Simulation summary

formula; symmetry; system; theory; result
Al3 As1 Sb2; P3m1, #156; (11-20) biaxial strain, ε = -1.5%; LDA; "energy relative to the unstrained cell 4.742 meV/atom; mean in-plane stress, positive in tension -1.948 GPa"
ordered Hf0.75Zr0.25O2; Pmm2, #25; (001) biaxial strain, ε = -1.6%; PET-OMat-S (machine-learned potential); "energy relative to the unstrained cell 10.32 meV/atom; mean in-plane stress, positive in tension -9.331 GPa"
CuPt-ordered In0.5Ga0.5As; R3m, #160; (0001) in-plane biaxial strain of +1%, no out-of-plane cell relaxation; PBE; "energy relative to the unstrained cell 2.092 meV/atom; mean in-plane stress, positive in tension 1.228 GPa"
ScBi2GaO6; R-3; -2% biaxial strain in the (0001) plane; PBEsol; "energy relative to the unstrained cell 10.79 meV/atom; mean in-plane stress, positive in tension -6.845 GPa"
CaF2-type cobalt disilicide; -; uniaxially strained by -1% along [111]; GFN1-xTB (tight binding); "energy relative to the unstrained cell 0.637 meV/atom; uniaxial stress, positive in tension -1.590 GPa"
Ag1 Co1; P-6m2, #187; uniaxially strained by -2.4% along [1-100]; SevenNet-0 (machine-learned potential); "energy relative to the unstrained cell 3.843 meV/atom; uniaxial stress, positive in tension -3.436 GPa"
Ge5Si7; Cm; -0.5% biaxial strain in the (001) plane; Tersoff (force field); "energy relative to the unstrained cell 0.553 meV/atom; mean in-plane stress, positive in tension -0.823 GPa"
Ca1 Hf2 O6 Sr1; I-42m, #121; (001) biaxial strain, ε = -3.6%; r2SCAN; "energy relative to the unstrained cell 36.83 meV/atom; mean in-plane stress, positive in tension -13.04 GPa"
HfZr2TiO8; P2/m; +2% biaxial strain in the (001) plane, other dimensions held; PET-OMat-S (machine-learned potential); "energy relative to the unstrained cell 14.38 meV/atom; mean in-plane stress, positive in tension 8.933 GPa"
C6 Cr3 Nb1 Ta2; Pmmm, #47; uniaxial [010] strain of +1.5%, laterally clamped; PET-OMat-S (machine-learned potential); "energy relative to the unstrained cell 3.496 meV/atom; uniaxial stress, positive in tension 6.830 GPa"
ordered Ga0.75Al0.25N; Cm, #8; (100) in-plane biaxial strain of +3%, no out-of-plane cell relaxation; PET-MAD-S 1.6 (machine-learned potential); "energy relative to the unstrained cell 28.91 meV/atom; mean in-plane stress, positive in tension 12.98 GPa"
O4 Pb3 Zn1; P4mm, #99; uniaxially strained by +0.5% along [100]; PET-OMAD-S+D3(BJ) (machine-learned potential); "energy relative to the unstrained cell -0.002 meV/atom; uniaxial stress, positive in tension 0.027 GPa"